compound & case & method & shortest Re-Re distance within the cluster [Å] & shortest distance to a surface Te atom [Å] & net Bader charge on the cluster [e] & net Hirshfeld spin moment on the cluster [μB] & adhesion energy against the free cluster frozen in this shape (positive if bound) [eV] \\
\hline
a 6-atom Re cluster on monolayer MoTe2 & lowest heaped or upright form & r2SCAN+rVV10 & 2.43 & 2.65 & 0.47 & 1.8 & 5.53 \\